Computed values

formula  space group  system  functional  average electron effective mass [mₑ]
tetragonal Ba<sub>3</sub>Lu<sub>2</sub>O<sub>6</sub>  I4/mmm  -  MS0  1.17
ZnAl2SnO6  R3  R3 order with 77% unlike pairs  r²SCAN  0.34